DFT results

At the HISS level, Ag at the In position in bixbyite indium sesquioxide [Ia-3, cubic] (In site with 6 O ligands, mean bond length 2.18 Å, net spin moment 0 μB when the charge is +2 and 1 μB when it is +1) (remark: a lower electronic state was found; from an extrapolated curve; such barriers missed their lab check, and real ones can be far lower) shows a classical capture barrier from the configuration-coordinate curves (electron capture at charge +2) of 1.00 eV.
According to DD-r²SCAN, P on C's site next to interstitial C in 4H-SiC [P63mc] (on the hexagonal site of C, net spin 1 μB at charge 0 and 0 μB at charge -1) (remark: such barriers missed their lab check, and real ones can be far lower) has a classical capture barrier from the configuration-coordinate curves (electron capture at charge 0) of 0.34 eV, a Marcus capture barrier (electron capture at charge 0) of 0.21 eV and a Marcus capture barrier (hole capture at charge -1) of 2.49 eV.